Computed values

1. La2ZnCrO6 [R-3]: HSE06 maximum local spin moment 1.969 μB
2. NaBa3Ru2O9 [P63/mmc]: vdW-DF2 (remark: not the ground state; doubtful: the run may have ended in a false, metastable or unconverged electronic or spin state) maximum local spin moment 0.003 μB
3. Cs2CuMnI3Cl3 [Fmm2]: HSE06 maximum local spin moment 4.401 μB
4. Cr2TiZr2N5 [R3m]: HISS (remark: not the ground state) maximum local spin moment 2.448 μB
5. SrH2PbO2Br2 [Cm], N substituting for O (2-fold site), 1 in 16: r2SCAN+rVV10 (remark: doubtful: the result may have an error that comes from the set-up or the analysis) maximum local spin moment 0.264 μB
6. K2VBr6 [Fm-3m], (111)-oriented surface, slab thickness = 5.9 Å: r2SCAN maximum local spin moment 1.171 μB
7. AgCoCl3 [Cmc21], sheet, 1 layer: PBEsol (remark: not the ground state) maximum local spin moment 2.385 μB
8. inverse trirutile Cr2TeO6, (001)-oriented surface, slab thickness = 13.7 Å: HSE03 maximum local spin moment 2.608 μB
9. InMnGaF6 [P312]: PBEsol maximum local spin moment 4.352 μB
10. TiTaMnIr [F-43m], (110)-oriented surface, slab thickness = 4.3 Å: PBEsol (remark: doubtful) maximum local spin moment 0.000 μB
11. TiNbO4 [Pmma], (100)-oriented surface, slab thickness = 5.8 Å: HSE06 maximum local spin moment 0.307 μB
12. ScMn6Sn6 [P6/mmm], Sb substituting for Sn (site 3 of 3), 1 in 18: BEEF-vdW maximum local spin moment 2.273 μB
13. CeCuOTe [P4/nmm]: HSE06 maximum local spin moment 0.917 μB
14. tetragonal SrHfO3 [I4/mcm], Re substituting for Hf, 1 in 8: r2SCAN (remark: doubtful: two programs disagree under PBEsol) maximum local spin moment 1.688 μB
15. Cs2FeF6 [P-3m1], (11-20)-oriented surface, slab thickness = 6.1 Å: HSE06 maximum local spin moment 3.380 μB
16. IrCoPbO6 [P-31m]: r2SCAN maximum local spin moment 0.374 μB
17. BaReF6 [R-3m], (11-20)-oriented surface, slab thickness = 3.7 Å: PBEsol maximum local spin moment 1.694 μB
18. BaMnZnF6 [P312]: PBEsol+SOC maximum local spin moment 4.546 μB, max. abs. orbital moment on a single atom 0.000 μB
19. AgPbBr3 [Pm], neutral missing Pb atom (v_Pb), supercell of 35 atoms: r2SCAN maximum local spin moment 0.157 μB
20. σ-Ni2P2O7 [P21/c], (010)-oriented surface, slab thickness = 4.9 Å: r2SCAN (remark: not the ground state) maximum local spin moment 1.691 μB
21. BaH2Cu3V2O10 [C2/m], neutral V-on-Cu antisite (2-fold site), 36-atom cell: r2SCAN (remark: not the ground state; doubtful: differences from other cells or methods may come from unequal k-meshes, smearings or other settings) maximum local spin moment 1.577 μB
22. LiFeO3 [R-3]: r2SCAN maximum local spin moment 2.458 μB
23. Cs3SO4F [P-43m], neutral O interstitial, 36-atom cell: r2SCAN (remark: doubtful: differences from other cells or methods may come from unequal k-meshes, smearings or other settings) maximum local spin moment 1.545 μB
24. MgMn2Cl6 [C2/m], two-dimensional structure, 1 monolayer: rVV10 (remark: not the ground state) maximum local spin moment 4.491 μB
25. Al4CO4 [Cmc21], Nb at the Al position (Nb_Al) (site 3 of 3), Nb doping level: 6.25%: TM (remark: doubtful: differences from other cells or methods may come from unequal k-meshes, smearings or other settings) maximum local spin moment 1.199 μB
26. CuMnBiSe3 [P21/m], (100) surface, 15.1 Å film: HSE06 (remark: not the ground state) maximum local spin moment 4.542 μB
27. PuTe2 [P4/nmm]: HSE06 maximum local spin moment 5.035 μB
28. CsMnVCl6 [P312], (11-20)-oriented surface, slab thickness = 12.6 Å: r2SCAN+rVV10 maximum local spin moment 4.550 μB
29. La2MnNiO6 [P21/c], (010)-oriented surface, slab thickness = 8.1 Å: HSEsol maximum local spin moment 2.796 μB
30. Ti4MnSe8 [R-3m], Pb at the Ti position (Pb_Ti) (site 2 of 2), 1 of 16 replaced: HSE06 maximum local spin moment 4.587 μB
31. wurtzite MnTe, (11-20)-oriented surface, slab thickness = 4.4 Å: optB86b-vdW (remark: not the ground state) maximum local spin moment 4.321 μB
32. HgMnF6 [C2/m]: BEEF-vdW maximum local spin moment 2.718 μB